formula; system; theory; remark; segregation energy at the most favorable segregation site, referenced to the lowest-energy bulk Mo site (negative means segregation is favorable) [eV]
Sn at the Σ5 (001) twist grain boundary in bcc Mo; 1.01 solute atoms per nm²; DFT (PBEsol); the same calculation in r2SCAN missed its lab check; -0.69